crystal	symmetry	system	functional	remark	equilibrium activation energy of diffusion by W vacancies, from its most stable site (W-rich) [eV]	equilibrium activation energy of diffusion by W vacancies, from its most stable site (C-rich) [eV]
W2C	P-31m	dissolved Cd, rich limits set by the pure elements or spontaneous vacancies, ignoring other compounds	PBEsol on r²SCAN geometries	the same calculation in r2SCAN missed its lab check	4.90	4.80